We ran r²SCAN+rVV10 on Ba3As4O12Br2 (P-3) and found that its shear modulus μ is 26 GPa and its Young's modulus E is 66 GPa. When Cs2(OH)2·H2O (C2) is calculated with DFT-r2SCAN, the formation energy per atom is -1.32 eV atom⁻¹.